Computed values

- Ag4AuCu (No. 12): EAM (force field) (remark: doubtful: the cell and its end members may not have kept one structure) formation energy referenced to the Immm phases of AuAg2 and CuAg2 -6.701 meV atom⁻¹
- Ag8Au3Cu (No. 12): LDA (VWN) (remark: doubtful: it includes the strain energy of another functional's geometry) formation energy referenced to the Immm phases of AuAg2 and CuAg2 8.311 meV atom⁻¹
- Ag8AuCu3 (No. 12): SOGGA (remark: doubtful: the cell and its end members may not have kept one structure) formation energy referenced to the Immm phases of AuAg2 and CuAg2 17.31 meV atom⁻¹